Simulation summary

DD-PBE0 on HSE06 geometries run on GaN, Mn replacing Ga next to S replacing N, charge 0, spin 5/2, about Cs symmetry, nucleus: Ga with 4 N at 1.90 to 1.96 Å, 3.22 Å from the atom with the most spin, mean of 2 alike finished: e²qQ/h for ⁶⁹Ga = -11.9 MHz, spin-up minus spin-down electron count in the atom's Voronoi cell = 0.011 electrons
DD-PBE0 on HSE06 geometries run on β-Ga2O3 (C2/m), Mg on Ga's site next to Mg on Ga's site, charge +1, spin 3/2, on the Ga site with 6 O at a mean 2.00 Å and the Ga site with 6 O at a mean 2.00 Å, about C1 symmetry, nucleus: Ga with 4 O at 1.81 to 1.91 Å, 3.63 Å from the atom with the most spin finished: e²qQ/h for ⁶⁹Ga = 32.3 MHz, spin-up minus spin-down electron count in the atom's Voronoi cell = -0.005 electrons